First-principles data

[PBE] PtPdSi2 (space group Pmn2_1), (1 0 0) facet, 3.6 Å film: workfunction = 4.86 eV
[r²SCAN+rVV10] Ti2PtNiSi2 (space group Pmn21), (100) surface, 7.4 Å film: workfunction = 4.65 eV